| crystal | space group | functional | remark | result |
|---|---|---|---|---|
| Sc₅SbBi₄ | Immm | LDA | - | volume 25.0 Å^3/atom |
| La-In-Ga-Al compound LaInGaAl₂ | Cmcm | PBEsol | - | ΔHf -0.38 eV atom⁻¹ |
| Zr-In-Mg compound Zr₂InMg | P4/mmm | PBEsol | without LO-TO splitting | ω_max(Γ) 245 cm-1 |
| Ca₂Ni₄B₄ON | Cmmm | r2SCAN | - | lowest ω_opt(Γ) (< 0 if imaginary) 154.6 cm-1 |